Computed values

shorted PbTiO3 FeCAP (P4mm phase, (001) orientation) with RuO2-terminated SrRuO3(001) on both sides, single-domain PbO-terminated slab, 21 cation layers thick, cubic perovskite SrRuO3 constrained to the slab's in-plane lattice, abrupt contacts by RPBE on r²SCAN+rVV10 geometries (remark: not checked against measurements; carriers spilled into the film in r2SCAN+rVV10, so barriers and fields reflect a pinned band edge, not the interface) => through-thickness electric field in the film (positive along P, negative against it) -3.1 MV/cm
zero-bias MIM junction of FE Hf0.5Zr0.5O2(001) (Pca2_1) with W(110) on both sides, 8 cation monolayers of ordered alloy, misfit taken up by straining the bcc W, abrupt interfaces, no domain walls, 1/6 ML of O added at the top interface (ML = one per outermost cation), downward polarization referred to cubic fluorite by LDA on r²SCAN+rVV10 geometries (remark: not checked against measurements) => through-thickness electric field in the film (positive along P, negative against it) 1.4 MV/cm
wurtzite AlN(0001) film sandwiched between Nb-terminated NbN(111) electrodes under short-circuit conditions, 8 cation monolayers, single-domain state, abrupt contacts to rs-NbN strained onto the film by RPBE on r²SCAN+rVV10 geometries (remark: not checked against measurements; an electrode reconstructed) => through-thickness electric field in the film (positive along P, negative against it) -2.7 MV/cm
a shorted capacitor of polar (Pca21) Hf0.5Zr0.5O2 (111) between Ru(0001) electrodes, 6 cation planes thick, ordered alloy, at +1% biaxial strain, hcp Ru strained to fit the film, abrupt single-domain model, polarization counted from cubic fluorite by RPBE on r²SCAN+rVV10 geometries (remark: not checked against measurements) => through-thickness electric field in the film (positive along P, negative against it) 1.2 MV/cm
zero-bias MIM junction of FE Hf0.5Zr0.5O2(001) (Pca2_1) with Mo(110) on both sides, 8 cation planes thick, ordered alloy, bcc Mo strained to fit the film, abrupt single-domain model, polarization counted from cubic fluorite, with Nb in place of all the outermost cations and 1/2 O added for each outermost cation at its top interface, polarized toward the top interface by RPBE on r²SCAN+rVV10 geometries (remark: not checked against measurements) => through-thickness electric field in the film (positive along P, negative against it) -0.1 MV/cm
MoN/o-ZrO2/MoN stack in short circuit ((001)-oriented Pca2_1 film, Mo-terminated (0001) electrodes), tFE = 8 cation layers, MoN (NiAs type) strained to the FE, abrupt interfaces, single domain, P referenced to Fm-3m fluorite by RPBE on r²SCAN+rVV10 geometries (remark: not checked against measurements; the electrode is strained by up to 7.6%) => through-thickness electric field in the film (positive along P, negative against it) 3.8 MV/cm
a shorted capacitor of wurtzite Al0.67Sc0.33N (0001) between W(110) electrodes, 6 cation planes thick, ordered alloy with zigzag chains of the rarer cation, bcc W strained to fit the film, abrupt single-domain model by RPBE on r²SCAN+rVV10 geometries (remark: not checked against measurements; the film is so thin that its interfaces distort its middle) => through-thickness electric field in the film (positive along P, negative against it) 4.7 MV/cm
T-phase (P4mm) PbTiO3 (001) layer between two grounded Pt (001) contacts, 13 cation planes thick, ending in PbO, fcc Pt strained to fit the film, abrupt single-domain model by TASK on r²SCAN+rVV10 geometries (remark: not checked against measurements) => through-thickness electric field in the film (positive along P, negative against it) -1.8 MV/cm
a shorted capacitor of tetragonal (P4mm) BaTiO3 (001) between SrO-ended SrRuO3(001) electrodes, 17 cation planes thick, ending in TiO2, cubic perovskite SrRuO3 strained to fit the film, abrupt single-domain model by LDA on r²SCAN+rVV10 geometries (remark: not checked against measurements; a band edge may be pinned at the Fermi level) => through-thickness electric field in the film (positive along P, negative against it) -2.0 MV/cm
ferroelectric orthorhombic (Pca2_1) Hf0.5Zr0.5O2(111) sandwiched between short-circuited Au(111) electrodes, 6 cation layers, ordered cation arrangement, fcc gold pseudomorphic to the film, single ferroelectric domain, abrupt junctions, P relative to centrosymmetric cubic fluorite by TASK on r²SCAN+rVV10 geometries (remark: not checked against measurements; the electrode is strained by up to 7.2%; an electrode reconstructed) => through-thickness electric field in the film (positive along P, negative against it) -3.0 MV/cm
shorted KNbO3 FeCAP (P4mm phase, (001) orientation) with NiO2-terminated LaNiO3(001) on both sides, single-domain KO-terminated slab, 17 cation layers thick, cubic perovskite LaNiO3 constrained to the slab's in-plane lattice, abrupt contacts by LDA on r²SCAN+rVV10 geometries (remark: not checked against measurements; sensitive to spin; carriers spilled into the film in r2SCAN+rVV10, so barriers and fields reflect a pinned band edge, not the interface) => through-thickness electric field in the film (positive along P, negative against it) -1.8 MV/cm
short-circuited Pt(111)/wurtzite Al0.67Sc0.33N(0001)/Pt(111) capacitor, 12 cation layers thick, ordered alloy with minority cations in zigzag chains, fcc Pt strained to match the film, abrupt interfaces, single domain by RPBE on r²SCAN+rVV10 geometries (remark: not checked against measurements) => through-thickness electric field in the film (positive along P, negative against it) 1.1 MV/cm
a shorted capacitor of polar (Pca21) ZrO2 (001) between Zr(0001) electrodes, 8 cation planes thick, hcp Zr strained to fit the film, abrupt single-domain model, polarization counted from cubic fluorite by RPBE on r²SCAN+rVV10 geometries (remark: not checked against measurements; the electrode is strained by up to 6.2%; an electrode reconstructed) => through-thickness electric field in the film (positive along P, negative against it) 1.1 MV/cm
shorted ferroelectric capacitor with P4mm KNbO3(001) meeting the terminal Co plane of CoAl(001) at both interfaces, abrupt interfaces, CsCl-type CoAl strained to match a single-domain, KO-terminated film of 17 cation planes by PBEsol on r²SCAN+rVV10 geometries (remark: not checked against measurements; sensitive to spin; carriers spilled into the film in r2SCAN+rVV10, so barriers and fields reflect a pinned band edge, not the interface) => through-thickness electric field in the film (positive along P, negative against it) -2.0 MV/cm
w-AlN(0001) parallel-plate capacitor (WSi2(110) plates, shorted, V = 0), 8 cation planes thick, tetragonal WSi2 strained to fit the film, abrupt single-domain model by PBEsol on r²SCAN+rVV10 geometries (remark: not checked against measurements; an electrode reconstructed) => through-thickness electric field in the film (positive along P, negative against it) 1.8 MV/cm
shorted ferroelectric capacitor with P4mm KNbO3(001) meeting the terminal Rh plane of RhAl(001) at both interfaces, abrupt interfaces, CsCl-type RhAl strained to match a single-domain, NbO2-terminated film of 17 cation planes by r²SCAN+rVV10 (remark: not checked against measurements; the electrode is strained by up to 5.6%; sensitive to the k-mesh; carriers spilled into the film in r2SCAN+rVV10, so barriers and fields reflect a pinned band edge, not the interface) => through-thickness electric field in the film (positive along P, negative against it) -1.1 MV/cm